DFT results

## O-covered Ir(111) (0.25 ML, fcc sites, 2×2), surface Ir atom (bonded to 9 Ir, and to Si of the adsorbate; 1.2 Å below the adsorbate-free surface's top heavy atom) beside reacted SiH2 (split into SiH (on Ir and O) and H (on Ir)), adsorbed at a surface density of 0.98 × 10¹⁴ per cm²
r2SCAN on r2SCAN+rVV10 geometries results
remark: other products may be lower
atoms-in-molecules (AIM) charge on Ir in the ground state: -0.49 e
final-state Bader charge of Ir, including the core-hole charge: -0.60 e